the aqueous cleavage of the Si-O bond of Si(CH3)-O at a corner of the cage Si4O6, whose other corners bear H (a cluster model of a low-k organosilicate) by HF2⁻, 3 further explicit waters, etchant at 1 mol/L, associative path
functional: ωB97M-V/C-PCM//B3LYP-D4
remark: this method missed its lab check
reactant-complex free energy at 25 °C, referenced to the free reactants: 35.7 kJ mol⁻¹
relative Gibbs energy of TS1 (Si-F formation, 25 °C, separated reactants taken as zero): 50.8 kJ mol⁻¹
ΔG of the adduct intermediate with respect to the separate reactants at 25 °C: 37.2 kJ mol⁻¹
free energy of the second transition state (Si–O bond breaking and 2 hydrogen transfers) with respect to the isolated reactants at 25 °C: 42.9 kJ mol⁻¹
Gibbs energy ΔG of the post-reactive complex relative to the reactants at infinite separation (25 °C): -31.6 kJ mol⁻¹

the aqueous cleavage of the Si-O bond of Si(OH)2-O in the ring Si(OH)2O(SiH2O)3 (a cluster model of SiO2) by OH⁻, 3 further explicit waters, etchant at 1 mol/L, associative path
functional: PBE0-D3(BJ)/SMD//B3LYP-D4
remark: this method missed its lab check
reactant-complex free energy at 25 °C, referenced to the free reactants: -23.6 kJ mol⁻¹
G(TS1) − G(separated reactants) for Si–O bond formation with H transfer at 25 °C: 47.9 kJ mol⁻¹
ΔG of the adduct intermediate with respect to the separate reactants at 25 °C: 13.5 kJ mol⁻¹
ΔG(isolated reactants → transition state 2) for cleavage of the Si–O bond at 25 °C: 31.3 kJ mol⁻¹
Gibbs energy ΔG of the post-reactive complex relative to the reactants at infinite separation (25 °C): -17.4 kJ mol⁻¹

the aqueous cleavage of the Si-H bond of Si(GeH3)2F-H (a cluster model of SiGe) by HF2⁻, 3 further explicit waters, etchant at 1 mol/L, associative path
functional: ωB97M-V/SMD//B3LYP-D4
remark: this method missed its lab check
reactant-complex free energy at 25 °C, referenced to the free reactants: 19.1 kJ mol⁻¹
G_rel of the 1st intermediate (adduct, T = 25 °C, referenced to separated reactants): 12.0 kJ mol⁻¹
G(TS2) − G(separated reactants) for the Si–F bond-forming and H-transfer step at 25 °C: 52.4 kJ mol⁻¹
relative Gibbs energy of the adduct INT2 (25 °C, separated reactants as zero): 45.1 kJ mol⁻¹
Gibbs energy of the third transition state relative to the separated reactants (Si-H breaks and H transfer, 25 °C): 58.9 kJ/mol
Gibbs energy ΔG of the post-reactive complex relative to the reactants at infinite separation (25 °C): -91.8 kJ mol⁻¹

cleavage of the Ge–H bond in the germanium cluster model Ge(GeH3)2F–H by HF in aqueous solution, 3 further explicit waters, etchant at 1 mol/L, associative path
functional: ωB97M-V/SMD//B3LYP-D4
remark: this method missed its lab check
reactant-complex free energy at 25 °C, referenced to the free reactants: 26.3 kJ mol⁻¹
ΔG of the adduct intermediate with respect to the separate reactants at 25 °C: 44.9 kJ mol⁻¹
ΔG_TS2 (Ge-H breaking + H transfer, T = 25 °C, relative to the free reactants): 122.3 kJ mol⁻¹
Gibbs energy ΔG of the post-reactive complex relative to the reactants at infinite separation (25 °C): -3.3 kJ mol⁻¹

Si-N bond-breaking reaction in wet etching of silicon nitride by aqueous F⁻ (cluster model Si(OH)3-NH2), 2 further explicit waters, etchant at 1 mol/L, associative path
functional: ωB97M-V/C-PCM//B3LYP-D4
remark: this method missed its lab check
reactant-complex free energy at 25 °C, referenced to the free reactants: 2.3 kJ mol⁻¹
relative Gibbs energy of TS1 (Si-F formation, 25 °C, separated reactants taken as zero): 35.4 kJ mol⁻¹
G_rel of the 1st intermediate (adduct, T = 25 °C, referenced to separated reactants): 17.2 kJ mol⁻¹
Gibbs free energy of the second transition state (H transfer) relative to the separated reactants at 25 °C: 35.8 kJ mol⁻¹
relative Gibbs energy of the adduct INT2 (25 °C, separated reactants as zero): 26.3 kJ mol⁻¹
Gibbs energy ΔG at 25 °C of the third intermediate (an adduct) referenced to infinitely separated reactants: 13.2 kJ mol⁻¹

aqueous-phase oxidation of Si(OH)3-SiH3 (a model cluster for silicon) by HO2⁻ at the Si-Si bond, 3 further explicit waters, etchant at 1 mol/L, multistep oxidation
functional: PBE0-D3(BJ)/SMD//B3LYP-D4
remark: this method missed its lab check
reactant-complex free energy at 25 °C, referenced to the free reactants: -15.0 kJ mol⁻¹
relative Gibbs energy of TS1 (Si-O formation, 25 °C, separated reactants taken as zero): 19.3 kJ mol⁻¹
ΔG of the adduct intermediate with respect to the separate reactants at 25 °C: 6.9 kJ mol⁻¹
Gibbs free energy of TS2 (Si–O formation, Si–Si and O–O cleavage, H transfer) relative to the separated reactants at 25 °C: 14.0 kJ mol⁻¹
Gibbs energy ΔG of the post-reactive complex relative to the reactants at infinite separation (25 °C): -540.5 kJ mol⁻¹

neutral aqueous hydrolysis of Sn(OH)3–OSn(OH)3 (a cluster mimicking SnO2) at the Sn–O bond, 2 further explicit waters, in pure water, hydrolysis
functional: LC-ωPBE-D3(BJ)/SMD//B3LYP-D4
remark: this method missed its lab check; includes the metal's uptake of water; the metal may hold too few waters; forms with a further bridge, which can be much lower, were left out
reactant-complex free energy at 25 °C, referenced to the free reactants: -68.5 kJ mol⁻¹
Gibbs energy ΔG of the post-reactive complex relative to the reactants at infinite separation (25 °C): -27.9 kJ mol⁻¹

aqueous Si(OSiH3)F2-OSiH3 + HF reaction (Si–O cleavage, SiO2 cluster model), no further explicit waters, etchant at 1 mol/L, associative path
functional: r2SCAN-D4/SMD//B3LYP-D4
remark: this method missed its lab check
reactant-complex free energy at 25 °C, referenced to the free reactants: 25.4 kJ mol⁻¹
G(TS1) − G(separated reactants) for Si–F bond formation with H transfer at 25 °C: 99.4 kJ mol⁻¹
ΔG of the adduct intermediate with respect to the separate reactants at 25 °C: 22.3 kJ mol⁻¹
ΔG(isolated reactants → transition state 2) for cleavage of the Si–O bond at 25 °C: 22.3 kJ mol⁻¹
Gibbs energy ΔG of the post-reactive complex relative to the reactants at infinite separation (25 °C): 5.7 kJ mol⁻¹

the aqueous cleavage of the Si-O bond of Si(OH)3-OSiH3 (a cluster model of SiO2) by OH⁻, 3 further explicit waters, etchant at 1 mol/L, associative path
functional: ωB97M-V/C-PCM//B3LYP-D4
remark: this method missed its lab check
reactant-complex free energy at 25 °C, referenced to the free reactants: -20.4 kJ mol⁻¹
G(TS1) − G(separated reactants) for Si–O bond formation with H transfer at 25 °C: 31.7 kJ mol⁻¹
ΔG of the adduct intermediate with respect to the separate reactants at 25 °C: 2.3 kJ mol⁻¹
ΔG(isolated reactants → transition state 2) for cleavage of the Si–O bond at 25 °C: 24.3 kJ mol⁻¹
Gibbs energy ΔG of the post-reactive complex relative to the reactants at infinite separation (25 °C): -21.3 kJ mol⁻¹

reaction in which H2F3⁻ cleaves the B–O bond of the borosilicate glass model fragment B(OH)2-OSi(OH)3 in an aqueous medium, 3 further explicit waters, etchant at 1 mol/L, associative path
functional: ωB97M-V/SMD//B3LYP-D4
remark: this method missed its lab check
reactant-complex free energy at 25 °C, referenced to the free reactants: 7.8 kJ mol⁻¹
G(TS1) − G(separated reactants) for B–F bond formation with H transfer at 25 °C: 34.8 kJ mol⁻¹
G_rel of the 1st intermediate (adduct, T = 25 °C, referenced to separated reactants): 7.2 kJ mol⁻¹
relative Gibbs energy of the adduct INT2 (25 °C, separated reactants as zero): 20.5 kJ mol⁻¹
ΔG(separated reactants → B-O cleavage TS3) at 25 °C: 22.8 kJ mol⁻¹
Gibbs energy ΔG of the post-reactive complex relative to the reactants at infinite separation (25 °C): -10.1 kJ mol⁻¹

neutral aqueous hydrolysis of GeH2(SiH3)–SiH3 (a cluster mimicking SiGe) at the Ge–Si bond, 3 further explicit waters, in pure water, direct path with no adduct
functional: PBE0-D3(BJ)/SMD//B3LYP-D4
remark: this method missed its lab check
reactant-complex free energy at 25 °C, referenced to the free reactants: 19.9 kJ mol⁻¹
relative Gibbs free energy of TS1 (Ge-O bond making, Ge-Si bond breaking, 25 °C, separated reactants = 0): 195.4 kJ mol⁻¹
free energy at 25 °C of the bond-cleaved intermediate with a new group on the centre, relative to the isolated reactants: 181.7 kJ mol⁻¹
Gibbs energy ΔG of the post-reactive complex relative to the reactants at infinite separation (25 °C): 39.2 kJ mol⁻¹

the aqueous cleavage of the Si-Si bond of Si(OH)-Si under the dimer of a nine-atom cage cut from Si(100) and capped with H (a cluster model of silicon) by OH⁻, 3 further explicit waters, etchant at 1 mol/L, associative path
functional: PBE0-D3(BJ)/SMD//B3LYP-D4
remark: this method missed its lab check
reactant-complex free energy at 25 °C, referenced to the free reactants: -19.6 kJ mol⁻¹
G(TS1) − G(separated reactants) for Si–O bond formation with H transfer at 25 °C: 40.2 kJ mol⁻¹
G_rel of the 1st intermediate (adduct, T = 25 °C, referenced to separated reactants): 10.4 kJ mol⁻¹
ΔG_TS2 (Si-Si breaking, T = 25 °C, relative to the free reactants): 15.1 kJ mol⁻¹
free energy of intermediate 2, with the bond cleaved and a new group on the centre, relative to the isolated reactants at 25 °C: -7.1 kJ mol⁻¹
Gibbs energy ΔG of transition state 3 (hydrogen transfer step) with respect to infinitely separated reactants at 25 °C: 1.3 kJ mol⁻¹

the aqueous cleavage of the Si-N bond of Si(OH)3-NHCH3 (a cluster model of SiCN) by OH⁻, 3 further explicit waters, etchant at 1 mol/L, associative path
functional: PBE0-D3(BJ)/SMD//B3LYP-D4
remark: this method missed its lab check
reactant-complex free energy at 25 °C, referenced to the free reactants: -6.5 kJ mol⁻¹
G(TS1) − G(separated reactants) for Si–O bond formation with H transfer at 25 °C: 46.8 kJ mol⁻¹
G_rel of the 1st intermediate (adduct, T = 25 °C, referenced to separated reactants): 29.2 kJ mol⁻¹
Gibbs free energy of the second transition state (H transfer) relative to the separated reactants at 25 °C: 29.6 kJ mol⁻¹
relative Gibbs energy of the adduct INT2 (25 °C, separated reactants as zero): 5.9 kJ mol⁻¹
Gibbs energy ΔG at 25 °C of the third intermediate (an adduct) referenced to infinitely separated reactants: -9.5 kJ mol⁻¹

the aqueous cleavage of the Ga-As bond of Ga(OH)2(H2O)-AsH2 (a cluster model of GaAs) by OH⁻, no further explicit waters, etchant at 1 mol/L, hydrolysis
functional: r2SCAN-D4/SMD//B3LYP-D4
remark: this method missed its lab check; includes the metal's uptake of water; the metal may hold too few waters; with so few waters the separated reactants lie too high, so the etchant seems too reactive
reactant-complex free energy at 25 °C, referenced to the free reactants: -97.0 kJ mol⁻¹
relative Gibbs free energy of TS1 (Ga-O bond making, Ga-As bond breaking, 25 °C, separated reactants = 0): -7.8 kJ mol⁻¹
Gibbs energy of the intermediate relative to the separated reactants (with the bond broken and no new group other than water on the metal, 25 °C): -30.6 kJ/mol
Gibbs energy ΔG of the post-reactive complex relative to the reactants at infinite separation (25 °C): -94.2 kJ mol⁻¹

aqueous cleavage of the Ga-N bond of [Ga(OH)3-NH2]⁻ (a cluster model of GaN in an alkali) by F⁻, 3 further explicit waters, etchant at 1 mol/L, a path on which the metal first binds the new group
functional: ωB97M-V/C-PCM//B3LYP-D4
remark: this method missed its lab check; continuum solvation is poor at so high a charge; includes the metal's uptake of water; the metal may hold too few waters
reactant-complex free energy at 25 °C, referenced to the free reactants: 11.9 kJ mol⁻¹
relative Gibbs energy of TS1 (Ga-F formation, 25 °C, separated reactants taken as zero): 50.1 kJ mol⁻¹
G(intermediate) − G(separated reactants) at 25 °C (bond intact, new non-aqua ligand on the metal): 27.0 kJ mol⁻¹
ΔG(isolated reactants → transition state 2) for cleavage of the Ga–N bond at 25 °C: 36.3 kJ mol⁻¹
Gibbs energy ΔG of the post-reactive complex relative to the reactants at infinite separation (25 °C): 17.9 kJ mol⁻¹

H3O⁺-mediated Si–O bond hydrolysis in Si(OH)3–OSi(OH)3 (SiO2 cluster model) in aqueous solution, 3 further explicit waters, etchant at 1 mol/L, associative path
functional: LC-ωPBE-D3(BJ)/SMD//B3LYP-D4
remark: this method missed its lab check; probably too high, as the hydronium must stay beside the bond
reactant-complex free energy at 25 °C, referenced to the free reactants: 24.4 kJ mol⁻¹
G(TS1) − G(separated reactants) for Si–O bond formation with H transfer at 25 °C: 90.8 kJ mol⁻¹
ΔG of the adduct intermediate with respect to the separate reactants at 25 °C: 82.9 kJ mol⁻¹
free-energy change from the separated reactants to the second transition state (Si–O bond scission accompanied by hydrogen transfer) at 25 °C: 86.3 kJ mol⁻¹
Gibbs energy ΔG of the post-reactive complex relative to the reactants at infinite separation (25 °C): 50.9 kJ mol⁻¹

cleavage of the Si–Si bond in the Si cluster model Si(SiH3)(OH)2-SiH3 by aqueous H2F3⁻, 3 further explicit waters, etchant at 1 mol/L, associative path
functional: r2SCAN-D4/SMD//B3LYP-D4
remark: this method missed its lab check
reactant-complex free energy at 25 °C, referenced to the free reactants: 1.7 kJ mol⁻¹
relative Gibbs free energy of TS1 (Si-F bond forming and 3 H transfers, 25 °C, separated reactants set to zero): 35.1 kJ mol⁻¹
ΔG of the adduct intermediate with respect to the separate reactants at 25 °C: 22.3 kJ mol⁻¹
ΔG(TS2) vs. separated reactants (Si–Si cleavage, 4 H transfers, 25 °C): 44.5 kJ mol⁻¹
Gibbs energy ΔG of the post-reactive complex relative to the reactants at infinite separation (25 °C): -114.8 kJ mol⁻¹

Si–O bond cleavage in Si(OSiH3)F2-OSiH3 (SiO2 cluster model) by OH⁻ and N(CH3)4⁺ in aqueous solution, 3 further explicit waters, etchant at 1 mol/L, its parts already together, associative path
functional: LC-ωPBE-D3(BJ)/SMD//B3LYP-D4
remark: this method missed its lab check
reactant-complex free energy at 25 °C, referenced to the free reactants: 28.5 kJ mol⁻¹
G(TS1) − G(separated reactants) for Si–O bond formation with H transfer at 25 °C: 36.7 kJ mol⁻¹
ΔG of the adduct intermediate with respect to the separate reactants at 25 °C: -56.0 kJ mol⁻¹
ΔG(isolated reactants → transition state 2) for cleavage of the Si–O bond at 25 °C: 11.5 kJ mol⁻¹
Gibbs energy ΔG of the post-reactive complex relative to the reactants at infinite separation (25 °C): -48.0 kJ mol⁻¹

the aqueous cleavage of the Si-O bond of Si(NH2)3-OSiH3 (a cluster model of silicon oxynitride) by water, 3 further explicit waters, in pure water, associative path
functional: PBE0-D3(BJ)/SMD//B3LYP-D4
remark: this method missed its lab check
reactant-complex free energy at 25 °C, referenced to the free reactants: 3.0 kJ mol⁻¹
G(TS1) − G(separated reactants) for Si–O bond formation with H transfer at 25 °C: 64.0 kJ mol⁻¹
G_rel of the 1st intermediate (adduct, T = 25 °C, referenced to separated reactants): 63.0 kJ mol⁻¹
relative Gibbs energy of the adduct INT2 (25 °C, separated reactants as zero): -15.0 kJ mol⁻¹
Gibbs energy ΔG of transition state 3 (hydrogen transfer step) with respect to infinitely separated reactants at 25 °C: 4.8 kJ mol⁻¹
Gibbs energy ΔG at 25 °C of the third intermediate (an adduct) referenced to infinitely separated reactants: -10.8 kJ mol⁻¹

aqueous GeH2(OH)-SGeH3 + HCl reaction (Ge–S cleavage, GeS2 cluster model), 3 further explicit waters, etchant at 1 mol/L, its parts already together, direct path with no adduct
functional: PBE0-D3(BJ)/SMD//B3LYP-D4
remark: this method missed its lab check
reactant-complex free energy at 25 °C, referenced to the free reactants: 9.7 kJ mol⁻¹
relative free energy of the TS (Ge-Cl formation, Ge-S cleavage and H transfer, separated reactants = 0, 25 °C): 56.4 kJ mol⁻¹
Gibbs energy ΔG of the post-reactive complex relative to the reactants at infinite separation (25 °C): 28.5 kJ mol⁻¹

reaction in which OH⁻ cleaves the B–O bond of the borosilicate glass model fragment B(OH)F-OSi(OH)3 in an aqueous medium, 3 further explicit waters, etchant at 1 mol/L, associative path
functional: LC-ωPBE-D3(BJ)/SMD//B3LYP-D4
remark: this method missed its lab check
reactant-complex free energy at 25 °C, referenced to the free reactants: -27.3 kJ mol⁻¹
G(TS1) − G(separated reactants) for B–O bond formation with H transfer at 25 °C: -7.6 kJ mol⁻¹
ΔG of the adduct intermediate with respect to the separate reactants at 25 °C: -68.0 kJ mol⁻¹
ΔG(isolated reactants → transition state 2) for cleavage of the B–O bond at 25 °C: 1.0 kJ mol⁻¹
Gibbs energy ΔG of the post-reactive complex relative to the reactants at infinite separation (25 °C): -58.2 kJ mol⁻¹

aqueous cleavage of the Si-C bond of Si(OH)3-C2H5 (a cluster model of a low-k film, as made or after a plasma) by HF, 3 further explicit waters, etchant at 1 mol/L, associative path
functional: LC-ωPBE-D3(BJ)/SMD//B3LYP-D4
remark: this method missed its lab check
reactant-complex free energy at 25 °C, referenced to the free reactants: 24.4 kJ mol⁻¹
G(TS1) − G(separated reactants) for Si–F bond formation with H transfer at 25 °C: 80.3 kJ mol⁻¹
ΔG of the adduct intermediate with respect to the separate reactants at 25 °C: 66.8 kJ mol⁻¹
free energy of the second transition state (Si–C bond breaking and hydrogen transfer) relative to the isolated reactants at 25 °C: 165.6 kJ mol⁻¹
Gibbs energy ΔG of the post-reactive complex relative to the reactants at infinite separation (25 °C): -92.7 kJ mol⁻¹

cleavage of the Si–Si bond in the Si cluster model SiH(SiH3)2-SiH3 by aqueous NH2O⁻, 3 further explicit waters, etchant at 1 mol/L, associative path
functional: DLPNO-CCSD(T)/CBS//B3LYP-D4 plus ωB97M-V/SMD solvation
remark: this method missed its lab check
reactant-complex free energy at 25 °C, referenced to the free reactants: 30.0 kJ mol⁻¹
relative Gibbs energy of TS1 (Si-O formation, 25 °C, separated reactants taken as zero): 34.2 kJ mol⁻¹
G_rel of the 1st intermediate (adduct, T = 25 °C, referenced to separated reactants): 15.6 kJ mol⁻¹
free energy of intermediate 2, with the bond cleaved and a new group on the centre, relative to the isolated reactants at 25 °C: 58.2 kJ mol⁻¹
free energy of the third transition state (Si–O bond forming, hydrogen transfer) with respect to the isolated reactants at 25 °C: 82.0 kJ mol⁻¹
Gibbs energy ΔG of the post-reactive complex relative to the reactants at infinite separation (25 °C): -44.8 kJ mol⁻¹

HCl-induced aluminum–nitrogen bond cleavage in [Al(OH)3–NH2]⁻(aq) (a molecular model of AlN under basic conditions), 3 further explicit waters, etchant at 1 mol/L, its parts already together, a path on which the metal first binds the new group
functional: PBE0-D3(BJ)/SMD//B3LYP-D4
remark: this method missed its lab check; includes the metal's uptake of water; the metal may hold too few waters
reactant-complex free energy at 25 °C, referenced to the free reactants: -110.8 kJ mol⁻¹
relative Gibbs energy of TS1 (Al-Cl formation, 25 °C, separated reactants taken as zero): -97.8 kJ mol⁻¹
G(intermediate) − G(separated reactants) at 25 °C (bond intact, new non-aqua ligand on the metal): -104.1 kJ mol⁻¹
ΔG(isolated reactants → transition state 2) for cleavage of the Al–N bond at 25 °C: -65.5 kJ mol⁻¹
Gibbs energy ΔG of the post-reactive complex relative to the reactants at infinite separation (25 °C): -89.1 kJ mol⁻¹

the aqueous oxidation of the Ge-H bond of Ge(GeH3)2(SiH3)-H (a cluster model of SiGe) by peracetic acid, 3 further explicit waters, etchant at 1 mol/L, one-step oxidation
functional: PBE0-D3(BJ)/SMD//B3LYP-D4
remark: this method missed its lab check
reactant-complex free energy at 25 °C, referenced to the free reactants: 21.3 kJ mol⁻¹
ΔG‡ relative to separated reactants (Ge-O and H-O forming, Ge-H and O-O breaking, 25 °C): 92.2 kJ mol⁻¹
Gibbs energy ΔG of the post-reactive complex relative to the reactants at infinite separation (25 °C): -332.3 kJ mol⁻¹

the aqueous cleavage of the Ge-Ge bond of GeH(OH)2-GeH3 (a cluster model of germanium) by water, 3 further explicit waters, in pure water, direct path with no adduct
functional: r2SCAN-D4/SMD//B3LYP-D4
remark: this method missed its lab check
reactant-complex free energy at 25 °C, referenced to the free reactants: 7.9 kJ mol⁻¹
Gibbs energy of activation Δ‡G at 25 °C for step 1 (germanium–oxygen bond formation, germanium–germanium bond cleavage and hydrogen transfer) referenced to the separated reactants: 132.5 kJ mol⁻¹
free energy at 25 °C of the bond-cleaved intermediate with a new group on the centre, relative to the isolated reactants: 123.0 kJ mol⁻¹
ΔG‡ of TS2 (2 H transfers) measured from the separated reactants at 25 °C: 120.0 kJ mol⁻¹
Gibbs energy ΔG of the post-reactive complex relative to the reactants at infinite separation (25 °C): 6.2 kJ mol⁻¹

the aqueous cleavage of the Sn-O bond of Sn(OH)3-OZn(OH)(H2O)2 (a cluster model of an oxide of In, Ga, Zn or Sn, such as IGZO or ITO) by H3PO4, 3 further explicit waters, etchant at 1 mol/L, a path on which the metal first binds the new group
functional: PBE0-D3(BJ)/SMD//B3LYP-D4
remark: this method missed its lab check; includes the metal's uptake of water; the metal may hold too few waters; forms with a further bridge, which can be much lower, were left out
reactant-complex free energy at 25 °C, referenced to the free reactants: -112.8 kJ mol⁻¹
G(first intermediate) − G(separated reactants) at 25 °C (intermediate with the bond intact and a new non-water group on the metal): -135.7 kJ mol⁻¹
Gibbs free energy of the second intermediate (bond intact, new non-water ligand on the metal) relative to the separated reactants at 25 °C: -110.0 kJ mol⁻¹
ΔG(separated reactants → Sn-O cleavage TS3) at 25 °C: -94.1 kJ mol⁻¹
Gibbs energy ΔG of the post-reactive complex relative to the reactants at infinite separation (25 °C): -106.1 kJ mol⁻¹

Si–O bond-breaking reaction SiF3-OGe(OH)3 + F⁻ in water (SiGe oxide cluster model), 3 further explicit waters, etchant at 1 mol/L, associative path
functional: ωB97M-V/C-PCM//B3LYP-D4
remark: this method missed its lab check
reactant-complex free energy at 25 °C, referenced to the free reactants: 2.6 kJ mol⁻¹
G_rel of the 1st intermediate (adduct, T = 25 °C, referenced to separated reactants): -53.0 kJ mol⁻¹
Gibbs free energy change ΔG on going from the separated reactants to the second TS (Si–O bond formation) at 25 °C: -32.0 kJ mol⁻¹
relative Gibbs energy of the adduct INT2 (25 °C, separated reactants as zero): -37.0 kJ mol⁻¹
free energy at 25 °C of the third activated complex (3 hydrogen transfers) with the separated reactants taken as zero: -3.2 kJ mol⁻¹
Gibbs energy ΔG at 25 °C of the third intermediate (an adduct) referenced to infinitely separated reactants: -21.6 kJ mol⁻¹

aqueous Ga(OH)2(H2O)-PH2 + HBr reaction (Ga–P cleavage, GaP cluster model), 3 further explicit waters, etchant at 1 mol/L, its parts already together, a path on which the metal first binds the new group
functional: ωB97M-V/SMD//B3LYP-D4
remark: this method missed its lab check; includes the metal's uptake of water; the metal may hold too few waters
reactant-complex free energy at 25 °C, referenced to the free reactants: -29.1 kJ mol⁻¹
relative Gibbs energy of TS1 (Ga-Br formation, 25 °C, separated reactants taken as zero): -13.1 kJ mol⁻¹
G(first intermediate) − G(separated reactants) at 25 °C (intermediate with the bond intact and a new non-water group on the metal): -47.5 kJ mol⁻¹
ΔG‡ of TS2 (3 H transfers) measured from the separated reactants at 25 °C: 25.9 kJ mol⁻¹
Gibbs free energy of the second intermediate (bond intact, new non-water ligand on the metal) relative to the separated reactants at 25 °C: -26.0 kJ mol⁻¹
Gibbs energy ΔG of the post-reactive complex relative to the reactants at infinite separation (25 °C): -43.4 kJ mol⁻¹

the aqueous cleavage of the Zn-O bond of Zn(OH)(H2O)2-OZn(OH)(H2O)2 (a cluster model of an oxide of In, Ga, Zn or Sn, such as IGZO or ITO) by H2PO4⁻, 3 further explicit waters, etchant at 1 mol/L, a path on which the metal first binds the new group
functional: ωB97M-V/C-PCM//B3LYP-D4
remark: this method missed its lab check; includes the metal's uptake of water; the metal may hold too few waters; forms with a further bridge, which can be much lower, were left out
reactant-complex free energy at 25 °C, referenced to the free reactants: -25.3 kJ mol⁻¹
relative Gibbs energy of TS1 (Zn-O formation, 25 °C, separated reactants taken as zero): -9.6 kJ mol⁻¹
G(first intermediate) − G(separated reactants) at 25 °C (intermediate with the bond intact and a new non-water group on the metal): -50.1 kJ mol⁻¹
Gibbs free energy of the second intermediate (bond intact, new non-water ligand on the metal) relative to the separated reactants at 25 °C: -40.8 kJ mol⁻¹
ΔG(separated reactants → Zn-O cleavage TS3) at 25 °C: -14.0 kJ mol⁻¹
Gibbs energy ΔG of the post-reactive complex relative to the reactants at infinite separation (25 °C): -28.7 kJ mol⁻¹

OH⁻ attack on a Si(OH)3-GeH3 cluster representing SiGe with Si–Ge bond rupture in aqueous medium, 3 further explicit waters, etchant at 1 mol/L, associative path
functional: ωB97M-V/C-PCM//B3LYP-D4
remark: this method missed its lab check
reactant-complex free energy at 25 °C, referenced to the free reactants: -24.7 kJ mol⁻¹
G(TS1) − G(separated reactants) for Si–O bond formation with H transfer at 25 °C: 29.1 kJ mol⁻¹
G_rel of the 1st intermediate (adduct, T = 25 °C, referenced to separated reactants): -2.8 kJ mol⁻¹
ΔG(isolated reactants → transition state 2) for cleavage of the Si–Ge bond at 25 °C: -4.8 kJ mol⁻¹
free energy of intermediate 2, with the bond cleaved and a new group on the centre, relative to the isolated reactants at 25 °C: -56.7 kJ mol⁻¹
Gibbs energy ΔG of transition state 3 (hydrogen transfer step) with respect to infinitely separated reactants at 25 °C: -35.8 kJ mol⁻¹

the aqueous cleavage of the Ge-H bond of GeH(GeH3)2-H (a cluster model of germanium) by F⁻, 2 further explicit waters, etchant at 1 mol/L, direct path with no adduct
functional: r2SCAN-D4/SMD//B3LYP-D4
remark: this method missed its lab check
reactant-complex free energy at 25 °C, referenced to the free reactants: 28.8 kJ mol⁻¹
relative Gibbs free energy of the TS for Ge–F formation, Ge–H cleavage and H transfer at 25 °C (separated reactants = 0): 147.8 kJ mol⁻¹
Gibbs energy ΔG of the post-reactive complex relative to the reactants at infinite separation (25 °C): 39.1 kJ mol⁻¹